the study of adsorption in HSE06+D4 (starting from r2SCAN's structures) run on barium manganate(V) (Ba₃Mn₂O₈) (No. 166), (0001) slab finished: HSE06-D4 adsorption energy of H₂O = -0.87 eV, HSE06-D4 adsorption energy of NH₃ = -0.65 eV, adsorption energy of H₂O relative to that of NH₃ at the HSE06-D4 level = -0.22 eV
the study of adsorption in HSE06+D4 (starting from r2SCAN's structures) run on trigonal yttrium oxyfluoride(0001) finished: HSE06-D4 adsorption energy of H₂O = -0.61 eV, HSE06-D4 adsorption energy of NH₃ = -0.67 eV, adsorption energy of H₂O relative to that of NH₃ at the HSE06-D4 level = 0.05 eV
the study of adsorption in HSE06+D4 (starting from r2SCAN's structures) run on spinel cobalt chromite(100) finished: HSE06-D4 adsorption energy of H₂O = -1.77 eV
the study of adsorption in HSE06+D4 (starting from r2SCAN+rVV10's structures) run on MgBeTe2 (I-42d), (102) surface, slab: large finished: HSE06-D4 adsorption energy of H₂O = -1.20 eV
the study of adsorption in HSE06+D4 (starting from r2SCAN's structures) run on InMg₂AgS₄(110) (No. 31), slab: large finished: HSE06-D4 adsorption energy of H₂O = -1.33 eV
the study of adsorption in HSE06+D4 (starting from r2SCAN's structures) run on lithium lanthanum tungstate (LiLaW₂O₈) (No. 2), (100) slab finished: HSE06-D4 adsorption energy of H₂O = -1.00 eV, HSE06-D4 adsorption energy of NH₃ = -0.96 eV, adsorption energy of H₂O relative to that of NH₃ at the HSE06-D4 level = -0.04 eV
the study of adsorption in HSE06+D4 (starting from r2SCAN's structures) run on zinc metagermanate ilmenite(0001) finished: HSE06-D4 adsorption energy of H₂O = -0.80 eV, HSE06-D4 adsorption energy of NH₃ = -0.93 eV, adsorption energy of H₂O relative to that of NH₃ at the HSE06-D4 level = 0.13 eV
the study of adsorption in HSE06+D4 (starting from r2SCAN's structures) run on ilmenite-type ZnTiO3 (R-3), (0001) surface finished: HSE06-D4 adsorption energy of H₂O = -0.79 eV, HSE06-D4 adsorption energy of NH₃ = -0.93 eV, adsorption energy of H₂O relative to that of NH₃ at the HSE06-D4 level = 0.14 eV
the study of adsorption in HSE06+D4 (starting from r2SCAN's structures) run on LuScB₂O₆(101̄4) (No. 148), slab: large finished: HSE06-D4 adsorption energy of H₂O = -1.38 eV